DFT results

Ca₂SnZn in #11 | DFT-r2SCAN | C11: 82.2 GPa | C12: 24.5 GPa | C13: 19.6 GPa | C22: 79.5 GPa | C23: 27.2 GPa | C33: 55.3 GPa
C10H12ClNO2 in P-1 | r2SCAN+rVV10 | C24: -0.2 GPa | C25: 0.7 GPa | C26: 1.1 GPa | C34: -3.2 GPa | C35: -2.5 GPa | C36: -2.6 GPa
C₁₄H₁₃PS in #4 | r2SCAN+rVV10 | C46: 0.7 GPa
BaYAgTe2Se in Cmcm | r2SCAN+rVV10 | C11: 82.7 GPa | C12: 30.9 GPa | C13: 25.3 GPa | C22: 66.4 GPa | C23: 29.5 GPa | C33: 90.5 GPa
AlSiTe in #166 | r2SCAN+rVV10 | C11: 104 GPa | C12: 26.9 GPa | C13: 10.7 GPa | C33: 40.5 GPa | C44: 12.1 GPa | C14: -1.3 GPa
Ca2PtCu2 in Immm | DFT-r2SCAN | C44: 23.2 GPa | C55: 7.8 GPa | C66: 49.9 GPa
AsS₄Ti in #10 | r2SCAN+rVV10 | C44: 7.2 GPa | C55: 10.8 GPa | C66: 57.2 GPa | C15: 2.2 GPa | C25: -3.1 GPa | C35: 0.5 GPa
CoO₁₂V₅ in #1 | r2SCAN+U | C44: 31.7 GPa | C55: 35.8 GPa | C66: 35.3 GPa | C14: 0.5 GPa | C15: -1.4 GPa | C16: 0.7 GPa
Zr2Pd3Pt4 in C2/m | DFT-r2SCAN | C46: 1.0 GPa
Ge₂MgTe₃ in #71 | r2SCAN+rVV10 | C44: 25.1 GPa | C55: 58.0 GPa | C66: 26.7 GPa
CrCu₃Pt₄ in #139 | DFT-r2SCAN | C11: 287 GPa | C12: 183 GPa | C13: 179 GPa | C33: 246 GPa | C44: 98.5 GPa | C66: 112 GPa
BK₃P₂ in #15 | r2SCAN+rVV10 | C11: 38.1 GPa | C12: 13.0 GPa | C13: 18.4 GPa | C22: 33.8 GPa | C23: 14.7 GPa | C33: 36.3 GPa
PtRh₂ in #62 | DFT-r2SCAN | C44: 159 GPa | C55: 104 GPa | C66: 160 GPa
NiSr₇ in #15 | DFT-r2SCAN | C11: 28.7 GPa | C12: 5.3 GPa | C13: 6.3 GPa | C22: 25.2 GPa | C23: 7.9 GPa | C33: 25.0 GPa
O₁₉Sr₇W₄ in #12 | DFT-r2SCAN | C46: 12.4 GPa
In₂O₆SnZn in #146 | DFT-r2SCAN | C11: 293 GPa | C12: 152 GPa | C13: 104 GPa | C33: 221 GPa | C44: 53.8 GPa | C14: 15.7 GPa
MnPO4 in C2/c | r2SCAN+U | C44: 92.9 GPa | C55: 65.0 GPa | C66: 60.1 GPa | C15: 44.1 GPa | C25: 20.3 GPa | C35: 38.3 GPa
O₉P₃Rh in #9 | DFT-r2SCAN | C44: 49.2 GPa | C55: 56.7 GPa | C66: 61.4 GPa | C15: -18.4 GPa | C25: 12.1 GPa | C35: 3.1 GPa
CdCsGdSe₃ in #63 | r2SCAN+rVV10 | C11: 63.0 GPa | C12: 15.5 GPa | C13: 13.6 GPa | C22: 34.0 GPa | C23: 10.4 GPa | C33: 77.6 GPa
BiTi₆Zn in #200 | DFT-r2SCAN | C11: 188 GPa | C12: 60.4 GPa | C44: 44.6 GPa
Au₃Pd₄Sn₂ in #12 | DFT-r2SCAN | C11: 196 GPa | C12: 148 GPa | C13: 117 GPa | C22: 187 GPa | C23: 131 GPa | C33: 175 GPa
CuMnIn4Se8 in R3m | r2SCAN+rVV10 | C11: 105 GPa | C12: 53.4 GPa | C13: 43.0 GPa | C33: 106 GPa | C44: 15.5 GPa | C14: 11.6 GPa
HfSiV in #129 | DFT-r2SCAN | C11: 220 GPa | C12: 191 GPa | C13: 92.5 GPa | C33: 355 GPa | C44: 118 GPa | C66: 170 GPa
B₂BaO₆Sc in #148 | DFT-r2SCAN | C15: -7.7 GPa
AgCaIn₄ in #63 | DFT-r2SCAN | C44: 19.3 GPa | C55: 30.5 GPa | C66: 12.6 GPa
antifluorite Na2Se in Fm-3m | r2SCAN+rVV10 | C11: 49.2 GPa | C12: 16.3 GPa | C44: 17.0 GPa
Cu₄Hf₃ in #139 | DFT-r2SCAN | C11: 193 GPa | C12: 106 GPa | C13: 114 GPa | C33: 211 GPa | C44: 66.2 GPa | C66: 92.2 GPa
BaO₈S₂Sn in #147 | DFT-r2SCAN | C15: -6.1 GPa
Al₂MgNi in #63 | DFT-r2SCAN | C11: 139 GPa | C12: 59.0 GPa | C13: 83.0 GPa | C22: 154 GPa | C23: 58.9 GPa | C33: 155 GPa
Ge₁₃PRhSi₁₇ in #6 | DFT-r2SCAN | C11: 150 GPa | C12: 63.1 GPa | C13: 56.2 GPa | C22: 174 GPa | C23: 29.0 GPa | C33: 174 GPa
Am₃BiO₃ in #12 | DFT-r2SCAN | C44: 35.9 GPa | C55: 39.7 GPa | C66: 35.1 GPa | C15: 10.5 GPa | C25: 2.1 GPa | C35: -7.3 GPa
Bi₂Sb₃ in #8 | r2SCAN+rVV10 | C46: -16.0 GPa